- ZnTe (F-43m), Pt substituting for Zn, 1 in 16: r2SCAN unit-cell parameter a 6.106 angstrom, doped-site bond distance d$_{avg}$, averaged over the 4 nearest neighbours 2.620 angstrom, volume change per atom -0.392 %
- AgInS2 (Pmn21), P substituting for S (next to 1 Ag and 3 In), 1 in 16: r2SCAN unit-cell parameter a 4.089 angstrom, unit-cell parameter b 8.317 angstrom, c-axis lattice parameter 5.851 angstrom, doped-site bond distance d$_{avg}$, averaged over the 4 nearest neighbours 2.492 angstrom, volume change per atom -0.346 %
- Y$_{2}$IrSi$_{2}$ (C2/m), Zn-for-Si substitution (next to 1 Ir, 1 Si and 7 Y), 1 out of 12: r2SCAN unit-cell parameter a 10.66 angstrom, unit-cell parameter b 4.201 angstrom, c-axis lattice parameter 10.08 angstrom, doped-site bond distance d$_{avg}$, averaged over the 9 nearest neighbours 2.926 angstrom, volume change per atom 0.648 %
- Ir$_{2}$CuO$_{6}$ (P4$_{2}$/mnm), F-for-O substitution (site 1 of 2), 1 out of 24: r2SCAN unit-cell parameter a 4.474 angstrom, c-axis lattice parameter 9.359 angstrom, doped-site bond distance d$_{avg}$, averaged over the 3 nearest neighbours 2.076 angstrom, volume change per atom 0.664 %
- Co$_{2}$Ni (I4$_{1}$/amd): r2SCAN unit-cell parameter a 3.523 angstrom, c-axis lattice parameter 20.61 angstrom, crystal density 9.173 g/cm³, mean NN distance 2.444 angstrom, minimum interatomic distance 2.439 angstrom
- Sc2BiS (R-3m), Cl substituting for S, 1 in 7: r2SCAN unit-cell parameter a 3.930 angstrom, c-axis lattice parameter 19.89 angstrom, doped-site bond distance d$_{avg}$, averaged over the 6 nearest neighbours 2.888 angstrom, volume change per atom 1.007 %
- ScPd7Ga2 (I4/mmm): r2SCAN unit-cell parameter a 4.045 angstrom, c-axis lattice parameter 19.62 angstrom
- VMoO$_{5}$ (vanadyl molybdate) (P4/n), Mn-for-Mo substitution, 1 out of 4: PBEsol unit-cell parameter a 6.643 angstrom, c-axis lattice parameter 4.270 angstrom, doped-site bond distance d$_{avg}$, averaged over the 4 nearest neighbours 1.776 angstrom, volume change per atom -1.844 %